{"formula": "Fe(PO4)F", "sg": "C2/c, No. 15", "case": "at T = 300 K", "xc": "r2SCAN+U", "median velocity of phonons carrying heat along the worst-conducting direction [km/s]": 1.7, "median phonon scattering time for heat-carrying modes in the direction of poorest heat conduction [ps]": 2.9}
{"formula": "ordered W0.75Mo0.25S2", "sg": "P-6m2, No. 187", "case": "at T = 300 K", "xc": "r2SCAN+rVV10", "median velocity of phonons carrying heat along the worst-conducting direction [km/s]": 1.4, "median phonon scattering time for heat-carrying modes in the direction of poorest heat conduction [ps]": 200}
{"formula": "Ca2ZnBiAs", "sg": "P2_1/m, No. 11", "case": "at T = 300 K", "xc": "r2SCAN+rVV10", "median velocity of phonons carrying heat along the worst-conducting direction [km/s]": 1.1, "median phonon scattering time for heat-carrying modes in the direction of poorest heat conduction [ps]": 13}
{"formula": "BTe", "sg": "R-3m, No. 166", "case": "at T = 300 K", "xc": "r2SCAN+rVV10", "median vg of heat-carrying phonons along the κ_max direction [km/s]": 2.1, "median lifetime of the phonons responsible for heat conduction along the easiest heat-flow direction [ps]": 50}
{"formula": "BaCr(PO4)2", "sg": "C2/m, No. 12", "case": "at T = 300 K", "xc": "r2SCAN+U", "median vg of heat-carrying phonons along the κ_max direction [km/s]": 2.4, "median lifetime of the phonons responsible for heat conduction along the easiest heat-flow direction [ps]": 1.3}
{"formula": "Li2MgGeO4 (lithium magnesium germanate)", "sg": "Pmn2_1, No. 31", "case": "at T = 300 K", "xc": "r2SCAN", "median vg of heat-carrying phonons along the κ_max direction [km/s]": 2.9, "median lifetime of the phonons responsible for heat conduction along the easiest heat-flow direction [ps]": 14}
{"formula": "Rb2Pt3S4", "sg": "Fmmm, No. 69", "case": "at T = 600 K", "xc": "r2SCAN+rVV10", "median velocity of phonons carrying heat along the worst-conducting direction [km/s]": 0.85, "median phonon scattering time for heat-carrying modes in the direction of poorest heat conduction [ps]": 6.3}
{"formula": "Ge3O4", "sg": "Pbam", "case": "at 300 K", "xc": "r2SCAN", "median vg of heat-carrying phonons along the κ_max direction [km/s]": 2.8, "median lifetime of the phonons responsible for heat conduction along the easiest heat-flow direction [ps]": 9.5}